Q: What does DFT (LDA) give for HgCu₂SiS₂Se₂ (Fmm2, No. 42) (remark: doubtful: it includes the strain energy of another functional's geometry)?
A: The E_f is -0.38 eV atom⁻¹.

Q: What does WC give for TaNb3B4 (Cm) (remark: doubtful: it includes the strain energy of another functional's geometry)?
A: The E_f is -0.84 eV atom⁻¹.

Q: What does PET-MAD-S 1.6 (machine-learned potential) give for Sc₂La₂Si₂N (I4/mmm, No. 139)?
A: The E_f is -1.23 eV atom⁻¹.

Q: What does rVV10 give for GaIn₃Te₂Se₂ (Cm, No. 8)?
A: The E_f is -0.37 eV atom⁻¹.

Q: What does RPA@r²SCAN give for BSi₂P (I4̄2d, No. 122)?
A: The E_f is -0.22 eV atom⁻¹.

Q: What does vdW-DF3-opt1 give for Zn₃CdS₂Te₂ (R3m, No. 160)?
A: The E_f is -0.52 eV atom⁻¹.

Task: estimate the vdW-DF result for strontium lanthanum palladium antimonide (SrLaPd₂Sb₂) (P3̄m1, No. 164).
Answer: E_f -1.03 eV atom⁻¹

Task: estimate the rev-vdW-DF2 result for Ta₃Ru intermetallic (Pm3̄n, No. 223).
Answer: E_f -0.27 eV atom⁻¹

Q: What does SevenNet-l3i5 (machine-learned potential) give for Lu2Y2GaN5 (R-3m)?
A: The E_f is -1.42 eV atom⁻¹.

Q: What does MACE-MPA-0 (machine-learned potential) give for SrHfSb (I4/mmm)?
A: The E_f is -0.59 eV atom⁻¹.

Q: What does SCAN give for HfRuI6 (P-31m) (remark: doubtful: it includes the strain energy of another functional's geometry)?
A: The E_f is -0.86 eV atom⁻¹.

Task: estimate the DFT (r2SCAN) result for Ru₂Mn₂YLaP₄ (C222, No. 21).
Answer: E_f -0.96 eV atom⁻¹